Simulation summary

Q: What does r²SCAN+U give for h-lithium manganese borate?
A: The largest atomic moment is 4.14 μB, the magnetisation is 0.00 T and the lead of parallel spins over the best other order is -13 meV per magnetic atom.

Task: estimate the PBE result for zircon-type CrErO$_4$ (remark: 4f moments left out).
Answer: largest atomic moment 0.75 μB, magnetisation 0.15 T, size of the spin polarisation at Fermi level 100 % and lead of parallel spins over the best other order 13 meV per magnetic atom